DFT results

| Compound | Symmetry | System | Method | Remark | Result |
|---|---|---|---|---|---|
| TiTaN | Cmmm | - | GGA-PBE | - | mean density of states in a window of roughly ±0.2 eV centred on E_F 0.554 states/eV per atom |
| CoCu (11-20) | P-6m2 | 6.1 Å slab | GGA-PBEsol | - | mean density of states in a window of roughly ±0.2 eV centred on E_F 1.122 states/eV per atom; spin polarization P close to the Fermi level -72.00 %; largest atomic spin magnetic moment 1.839 Bohr magnetons |
| ordered TaGe0.5Si1.5 (010) | Amm2 | 7.0 Å slab | GGA-PBEsol | - | mean density of states in a window of roughly ±0.2 eV centred on E_F 0.637 states/eV per atom |
| wolfram (W) | - | slab model of the (110) surface, ~11 Å thick | WC | - | mean density of states in a window of roughly ±0.2 eV centred on E_F 0.691 states/eV per atom |
| WTiO4 (010) | Cmmm | 6.9 Å slab | GGA-PBE | - | mean density of states in a window of roughly ±0.2 eV centred on E_F 0.793 states/eV per atom |
| ordered Hf0.5Zr0.5C (10-10) | R-3m | 4.7 Å slab | GGA-PBE | - | mean density of states in a window of roughly ±0.2 eV centred on E_F 0.856 states/eV per atom |
| elemental magnesium (Mg) | Fm-3m | (311)-oriented surface, 6.8 Å slab | WC | - | mean density of states in a window of roughly ±0.2 eV centred on E_F 0.511 states/eV per atom |
| ThCoGa4 (110) | Cmcm | 4.0 Å slab | r²SCAN | doubtful | mean density of states in a window of roughly ±0.2 eV centred on E_F 0.472 states/eV per atom |